Formula; Space group; System; Theory; Remark; Result; lab value
AlPO2Se2; P1, #1; -; r2SCAN+D3(BJ); -; hole effective mass (harmonic mean over directions) 1.108 m0; -
Ag2ReCl6; Fm-3m, #225; -; r2SCAN; -; "hole effective mass (harmonic mean over directions) 1.332 m0; largest single-site spin moment (m_max) 2.453 μ_B; 50th-percentile optical transition energy 7.027 eV"; -
Cd7HgSeTe7; R3m, #160; -; PBEsol; doubtful: the gap is so narrow that the bands may be crossed or inverted; calculated min. direct gap 0.142 eV; -
CdHgZn2S4; Ama2, #40; -; r2SCAN; -; average volume per atom 22.5 Å3/atom; -
Ta2NbW2V4; C2/m, #12; on the lattice of Ta2NbW2Mo4; PBEsol+DMFT; -; "largest screened d-shell local moment in the paramagnetic phase 0.534 μ_B; largest instantaneous d-shell magnetic moment 1.948 μ_B; m*/m_band 1.310"; -
Y4Ir7Si6; Im-3m, #229; -; PBEsol; -; incompressibility 181 GPa; -
Mn2O3; R-3, #148; -; vdW-DF-C09; doubtful: it includes the strain energy of another functional's geometry; formation energy -1.87 eV per atom; Mn2O3 (phase not stated): formation enthalpy = -959.8 kJ/mol (298 K)
Ru2PdNi3GeSi2; Ama2, #40; at 6 GPa; r2SCAN; -; average volume per atom 12.1 Å3/atom; -